Calculated properties

Calculations on Hf(NH2)Br3* → HfBr3* + NH2* on Hf/N-terminated HfN(100) with rev-vdW-DF2 yield a Hf-N bond length in the transition state (breaking bond) of 3.24 Å, a magnitude of the TS imaginary frequency with the slab atoms held fixed of 130 1/cm, a net QTAIM charge on the adsorbate in the transition state of -1.11 e and a zero-point energy correction to the forward activation energy of -0.02 eV.